Within HSE06 on r2SCAN geometries, an O atom (bonded to 3 Zn; 3.62 Å from the defect) at an O vacancy holding one H (charge +1; as H on metal; the missing O was bonded to 2 In and 1 Zn; nearest metals Zn at 1.9 Å, In at 1.9 Å, In at 2.1 Å, Zn at 3.4 Å and Zn at 3.5 Å) in non-crystalline In-Zn oxide of metal composition In:Zn = 1:1 (remark: such values missed their lab check; a learned potential made the glass) is found to have a quadrupole coupling C_Q of ¹⁷O of 4.41 MHz.
The reaction O-H* + HfCl4 → O-HfCl3* + HCl on a-HfO2 (6.7 OH/nm²) (1.19 nm² cell, gas at 10 Pa) was studied in transition-state theory on r2SCAN+rVV10 (remark: not checked against measurements; one patch of a glass that a learned potential made), where its Arrhenius activation energy of desorption of the gaseous product (250 °C) equals 0.19 eV, its log10 of the prefactor of desorption of the gaseous product in s⁻¹ (250 °C) equals 14.2 and its log10 of the rate constant of desorption of the gaseous product in s⁻¹ (250 °C) equals 12.4.
An O atom (bonded to 2 In and 1 Ga; 3.44 Å from the defect) at an O vacancy (charge 0; the missing O was bonded to 1 In and 2 Ga; nearest metals In at 1.7 Å, Ga at 1.8 Å, Ga at 2.5 Å, Ga at 3.3 Å and In at 3.4 Å) in non-crystalline In-Ga oxide of metal composition In:Ga = 2:1 was studied in LAK on r2SCAN geometries (remark: such values missed their lab check; a learned potential made the glass; includes a lasting rearrangement of the glass), where its quadrupole coupling C_Q of ¹⁷O equals 4.27 MHz.
Within RPBE, a Ge dangling bond (backed by two Ge and one O) near the interface of GeO2 on Ge(001) (0.9 Å into the Ge from interface 1, total charge 0, reaction: Ge-H + H2O → Ge-OH + H2) (remark: one path at one site in one model; an end point may not be fully relaxed; more than one step, with one saddle converged; not checked against measurements) is found to have an energy of the transition state relative to the neutral passivated site alone and H2O in the gas of 1.74 eV.
Within PBE0-D3(BJ)/SMD//B3LYP-D4, the process H2O2 + Ge(OH)3(GeH3) → H2O + Ge(OH)3(OGeH3) in the aqueous phase (undissociated molecules at 1 mol/L in pure water, no explicit solvent) (remark: checked against only a few measurements) is found to have a Gibbs energy of reaction at 25 °C of -348.6 kJ/mol.
A surface N atom (bonded to H and Si, and to Ti of the adsorbate; accepting an H bond from N; 0.1 Å above the adsorbate-free surface's top heavy atom) beside intact adsorbed TiI4 on β-Si3N4(0001) with 6.0 NH2 and 6.0 NH per nm² (coverage 0.67 per nm²) was studied in r2SCAN ΔSCF on r2SCAN+rVV10 geometries (remark: its lab check passed, but had no case like this; a bond of the surface opens), where its core-level N 1s binding energy (from the vacuum level of the adsorbate-free surface, calibrated to one measured line) equals 400.85 eV, its core-level N 1s binding-energy shift (relative to the substrate's own line) equals 0.43 eV, its initial-state part of the N 1s shift (relative to the substrate's own line) equals 0.76 eV and its final-state (screening) part of the N 1s shift (relative to the substrate's own line) equals -0.33 eV.
the gas-phase dissociation Cu(acac)(CNMe) → Cu(CNMe) + acac (CNMe: methyl isocyanide, acac: acetylacetonato) was studied in r2SCAN-D4//ωB97X-D3(BJ) (remark: not checked against measurements), where its bond dissociation energy at 0 K equals 4.54 eV.
A Zn atom (bonded to 4 O; 3.58 Å from the defect) at an O vacancy (charge 0; the missing O was bonded to 1 In and 3 Zn; nearest metals Zn at 1.5 Å, Zn at 1.7 Å, In at 1.9 Å, Zn at 2.5 Å and Zn at 3.6 Å) in a-InGaZnO (In:Ga:Zn = 1:1:4) was studied in HSE06 on r2SCAN geometries (remark: such values missed their lab check; a learned potential made the glass), where its quadrupole coupling C_Q of ⁶⁷Zn equals -20.2 MHz.